Simulation summary

When NbCu3Te2S2 (Cmm2) is calculated with r2SCAN, the magnetization M is 0.00 Bohr magnetons per atom.